DFT results

In-Ga-O in the amorphous phase (In:Ga at. ratio 3:1), In atom (bonded to 5 O; to 6 O without the defect; 2.68 Å from the defect) at an O vacancy (charge 0; the missing O was bonded to 3 In and 1 Ga; nearest metals Ga at 1.6 Å, In at 2.0 Å, In at 2.3 Å, In at 2.7 Å and Ga at 3.4 Å) by DFT-r2SCAN (remark: such values missed their lab check, which had only other elements; a learned potential made the glass; it may ionize in a larger cell) -> ¹¹⁵In nuclear quadrupole coupling constant (C_Q) -193 MHz, η_Q 0.56
amorphous InGaZnO_x (In/Ga/Zn molar ratio 5/1/3), In atom (bonded to 6 O; 3.69 Å from the defect) at an O vacancy (charge +2; the missing O was bonded to 3 In and 1 Zn; nearest metals Zn at 2.2 Å, In at 2.4 Å, In at 2.5 Å, In at 2.6 Å and In at 3.0 Å) by DFT-r2SCAN (remark: such values missed their lab check, which had only other elements; a learned potential made the glass) -> ¹¹⁵In nuclear quadrupole coupling constant (C_Q) -136 MHz, η_Q 0.49
amorphous In-Ga oxide (In:Ga = 2:1), In atom (bonded to 6 O; to 7 O without the defect; 2.41 Å from the defect) at an O vacancy (charge +2; the missing O was bonded to 4 In; nearest metals In at 2.1 Å, In at 2.2 Å, In at 2.4 Å, In at 2.7 Å and In at 3.2 Å) by DFT-r2SCAN (remark: such values missed their lab check, which had only other elements; a learned potential made the glass) -> ¹¹⁵In nuclear quadrupole coupling constant (C_Q) -176 MHz, η_Q 0.52
amorphous InGaZnO_x (In/Ga/Zn molar ratio 5/1/6), In atom (with a share of the trapped electrons; neighbours O at 2.12, 2.15 and 2.20 Å; nearest metal Zn at 2.60 Å; 1.27 Å from the defect) at an O vacancy (charge 0; the missing O was bonded to 1 In and 2 Zn; nearest metals In at 1.3 Å, Zn at 1.7 Å, Zn at 2.7 Å, Zn at 2.8 Å and Zn at 3.2 Å) by LAK on r²SCAN geometries (remark: such values missed their lab check, which had only other elements; a learned potential made the glass; includes a lasting rearrangement of the glass) -> ¹¹⁵In nuclear quadrupole coupling constant (C_Q) -321 MHz, η_Q 0.41
amorphous InGaZnO_x (In/Ga/Zn molar ratio 3/2/1), In atom (bonded to 6 O; 3.40 Å from the defect) at an O vacancy with one H 3.5 Å away (charge -1; as H on metal; the missing O was bonded to 1 Ga and 3 Zn; the metals nearest to the vacant site are Zn at 1.5 Å, Ga at 1.7 Å, Zn at 2.0 Å, In at 3.3 Å and Ga at 3.5 Å) by HSE06 on r²SCAN geometries (remark: such values missed their lab check, which had only other elements; a learned potential made the glass; metals trap two of the electrons, and in HSE06 such forms are almost never as stable as charge +1) -> ¹¹⁵In nuclear quadrupole coupling constant (C_Q) 252 MHz
amorphous In-Zn oxide (In:Zn = 1:1), In atom (with a share of the trapped electrons; neighbours O at 2.14, 2.14, 2.22 and 2.52 Å; nearest metal Zn at 2.61 Å; 2.33 Å from the defect) at an O vacancy holding one H (charge -1; as H on metal; the missing O was bonded to 3 In; nearest metals In at 2.1 Å, In at 2.2 Å, In at 2.3 Å, Zn at 3.1 Å and Zn at 3.2 Å) by DFT-r2SCAN (remark: such values missed their lab check, which had only other elements; a learned potential made the glass; it may ionize in a larger cell; metals trap two of the electrons, and in HSE06 such forms are almost never as stable as charge +1) -> ¹¹⁵In nuclear quadrupole coupling constant (C_Q) -304 MHz, η_Q 0.67
amorphous InGaZnO_x (In/Ga/Zn molar ratio 10/1/1), In atom (bonded to 6 O; 3.68 Å from the defect) at an O vacancy holding one H (charge +1; as H on metal; the missing O was bonded to 1 In, 1 Ga and 1 Zn; nearest metals Ga at 1.8 Å, Zn at 2.0 Å, In at 2.2 Å, In at 3.3 Å and In at 3.7 Å) by DFT-r2SCAN (remark: such values missed their lab check, which had only other elements; a learned potential made the glass; the structure isn't a minimum in HSE06) -> ¹¹⁵In nuclear quadrupole coupling constant (C_Q) 271 MHz, η_Q 0.38
In-Ga-O in the amorphous phase (In:Ga at. ratio 1:5), In atom (bonded to 6 O; 2.77 Å from the defect) at an O vacancy (charge 0; the missing O was bonded to 2 In and 2 Ga; nearest metals Ga at 1.0 Å, Ga at 2.2 Å, In at 2.2 Å, In at 2.8 Å and Ga at 3.2 Å) by DFT-r2SCAN (remark: such values missed their lab check, which had only other elements; a learned potential made the glass) -> ¹¹⁵In nuclear quadrupole coupling constant (C_Q) -197 MHz, η_Q 0.87
In-Zn-O in the amorphous phase (In:Zn at. ratio 5:1), In atom (bonded to 7 O at 2.10 to 2.55 Å), defect-free quenched configuration #3 by HSE06 on r²SCAN geometries (remark: such values missed their lab check, which had only other elements; a learned potential made the glass) -> ¹¹⁵In nuclear quadrupole coupling constant (C_Q) 179 MHz
amorphous In2O3, In atom (bonded to 6 O; 2.68 Å from the defect) at interstitial H (charge -1; as a hydroxyl; nearest metals In at 2.5 Å, In at 2.7 Å, In at 2.8 Å, In at 2.9 Å and In at 2.9 Å) by LAK on r²SCAN geometries (remark: such values missed their lab check, which had only other elements; a learned potential made the glass; it may ionize in a larger cell; metals trap two of the electrons, and in HSE06 such forms are almost never as stable as charge +1; includes a lasting rearrangement of the glass) -> ¹¹⁵In nuclear quadrupole coupling constant (C_Q) 346 MHz
In-Zn-O in the amorphous phase (In:Zn at. ratio 2:1), In atom (bonded to 6 O; 2.82 Å from the defect) at interstitial H (charge +1; as a hydroxyl; nearest metals In at 2.6 Å, In at 2.7 Å, In at 2.8 Å, In at 2.9 Å and In at 3.0 Å) by HSE06 on r²SCAN geometries (remark: such values missed their lab check, which had only other elements; a learned potential made the glass; the sign means little, as η is near 1) -> ¹¹⁵In nuclear quadrupole coupling constant (C_Q) -114 MHz
amorphous InGaZnO_x (In/Ga/Zn molar ratio 2/1/2), In atom (bonded to 6 O; 3.72 Å from the defect) at an O vacancy (charge 0; the missing O was bonded to 2 In and 1 Ga; nearest metals In at 1.5 Å, In at 2.0 Å, Ga at 2.1 Å, Ga at 3.2 Å and Zn at 3.4 Å) by DFT-r2SCAN (remark: such values missed their lab check, which had only other elements; a learned potential made the glass) -> ¹¹⁵In nuclear quadrupole coupling constant (C_Q) -136 MHz, η_Q 0.88
amorphous In-Ga oxide (In:Ga = 1:2), In atom (bonded to 6 O; 3.63 Å from the defect) at an O vacancy (charge +2; the missing O was bonded to 2 In and 2 Ga; nearest metals Ga at 2.3 Å, In at 2.4 Å, Ga at 2.4 Å, In at 2.4 Å and Ga at 3.3 Å) by DFT-r2SCAN (remark: such values missed their lab check, which had only other elements; a learned potential made the glass) -> ¹¹⁵In nuclear quadrupole coupling constant (C_Q) -324 MHz, η_Q 0.26
amorphous InGaZnO_x (In/Ga/Zn molar ratio 2/2/1), In atom (bonded to 6 O; to 5 O without the defect; 3.56 Å from the defect) at interstitial H (charge -1; as a hydroxyl; nearest metals In at 2.6 Å, Ga at 2.7 Å, In at 2.8 Å, Ga at 2.8 Å and In at 2.8 Å) by LAK on r²SCAN geometries (remark: such values missed their lab check, which had only other elements; a learned potential made the glass; metals trap two of the electrons, and in HSE06 such forms are almost never as stable as charge +1; includes a lasting rearrangement of the glass; the sign means little, as η is near 1) -> ¹¹⁵In nuclear quadrupole coupling constant (C_Q) -155 MHz
In-Ga-O in the amorphous phase (In:Ga at. ratio 1:1), In atom (bonded to 4 O at 2.04 to 2.11 Å), defect-free quenched configuration #7 by HSE06 on r²SCAN geometries (remark: such values missed their lab check, which had only other elements; a learned potential made the glass) -> ¹¹⁵In nuclear quadrupole coupling constant (C_Q) -344 MHz
In-Zn-O in the amorphous phase (In:Zn at. ratio 1:2), In atom (bonded to 4 O; to 5 O without the defect; 2.33 Å from the defect) at an O vacancy (charge +2; the missing O was bonded to 2 In and 2 Zn; nearest metals In at 2.2 Å, Zn at 2.2 Å, In at 2.3 Å, Zn at 2.8 Å and Zn at 3.4 Å) by DFT-r2SCAN (remark: such values missed their lab check, which had only other elements; a learned potential made the glass) -> ¹¹⁵In nuclear quadrupole coupling constant (C_Q) -260 MHz, η_Q 0.71
amorphous In-Zn oxide (In:Zn = 1:3), In atom (bonded to 6 O; 4.00 Å from the defect) at an O vacancy holding two H (charge 0; as two H on metals; the missing O was bonded to 3 In and 1 Zn; nearest metals In at 1.7 Å, Zn at 2.3 Å, In at 2.4 Å, In at 2.7 Å and In at 3.6 Å) by DFT-r2SCAN (remark: such values missed their lab check, which had only other elements; a learned potential made the glass) -> ¹¹⁵In nuclear quadrupole coupling constant (C_Q) 93 MHz, η_Q 0.36
a-InGaZnO4 model prepared by cooling at 3 K/ps, In atom (bonded to 5 O; 3.78 Å from the defect) at an O vacancy with one H 2.4 Å away (charge -1; as H on metal; the missing O was bonded to 2 Ga and 1 Zn; the metals nearest to the vacant site are Zn at 1.4 Å, Ga at 1.4 Å, Ga at 2.0 Å, Zn at 3.4 Å and Zn at 3.7 Å) by DFT-r2SCAN (remark: such values missed their lab check, which had only other elements; a learned potential made the glass; it may ionize in a larger cell; metals trap two of the electrons, and in HSE06 such forms are almost never as stable as charge +1) -> ¹¹⁵In nuclear quadrupole coupling constant (C_Q) -138 MHz, η_Q 0.75
amorphous InGaZnO_x (In/Ga/Zn molar ratio 1/2/1), In atom (bonded to 5 O; 2.95 Å from the defect) at interstitial H (charge +1; as a hydroxyl; nearest metals Ga at 2.3 Å, Ga at 2.4 Å, In at 2.8 Å, Ga at 2.9 Å and In at 3.0 Å) by DFT-r2SCAN (remark: such values missed their lab check, which had only other elements; a learned potential made the glass; includes a lasting rearrangement of the glass) -> ¹¹⁵In nuclear quadrupole coupling constant (C_Q) -251 MHz, η_Q 0.63
amorphous InGaZnO_x (In/Ga/Zn molar ratio 3/1/1), In atom (bonded to 6 O at 2.08 to 2.32 Å) (the 2nd highest in coupling of 3 such), defect-free quenched configuration #5 by HSE06 on r²SCAN geometries (remark: such values missed their lab check, which had only other elements; a learned potential made the glass) -> ¹¹⁵In nuclear quadrupole coupling constant (C_Q) -213 MHz
amorphous In-Ga-Zn oxide (In:Ga:Zn = 4:1:1), In atom (bonded to 5 O; 3.75 Å from the defect) at an O vacancy (charge 0; the missing O was bonded to 4 In; nearest metals In at 2.0 Å, In at 2.1 Å, In at 2.5 Å, In at 2.7 Å and Ga at 3.4 Å) by HSE06 on r²SCAN geometries (remark: such values missed their lab check, which had only other elements; a learned potential made the glass) -> ¹¹⁵In nuclear quadrupole coupling constant (C_Q) -244 MHz
amorphous In-Ga-Zn oxide (In:Ga:Zn = 2:3:1), In atom (bonded to 5 O; 3.53 Å from the defect) at interstitial H (charge -1; as H on metal; nearest metals Ga at 1.7 Å, Zn at 1.7 Å, Ga at 2.5 Å, In at 3.5 Å and In at 3.6 Å) by DFT-r2SCAN (remark: such values missed their lab check, which had only other elements; a learned potential made the glass; usually not the lowest form at this charge; includes a lasting rearrangement of the glass) -> ¹¹⁵In nuclear quadrupole coupling constant (C_Q) 272 MHz, η_Q 0.22
amorphous InGaZnO_x (In/Ga/Zn molar ratio 4/2/3), In atom (bonded to 6 O; 3.83 Å from the defect) at an O vacancy (charge 0; the missing O was bonded to 2 In and 1 Zn; nearest metals In at 1.8 Å, Zn at 2.0 Å, In at 2.1 Å, In at 3.5 Å and Ga at 3.5 Å) by HSE06 on r²SCAN geometries (remark: such values missed their lab check, which had only other elements; a learned potential made the glass; the sign means little, as η is near 1) -> ¹¹⁵In nuclear quadrupole coupling constant (C_Q) -87 MHz
amorphous InGaZnO_x (In/Ga/Zn molar ratio 2/1/1), In atom (bonded to 5 O; 3.61 Å from the defect) at an O vacancy holding one H (charge -1; as H on metal; the missing O was bonded to 1 In, 1 Ga and 1 Zn; nearest metals Ga at 1.5 Å, In at 1.8 Å, Zn at 2.1 Å, In at 3.6 Å and In at 3.6 Å) by HSE06 on r²SCAN geometries (remark: such values missed their lab check, which had only other elements; a learned potential made the glass; it may ionize in a larger cell; metals trap two of the electrons, and in HSE06 such forms are almost never as stable as charge +1) -> ¹¹⁵In nuclear quadrupole coupling constant (C_Q) 322 MHz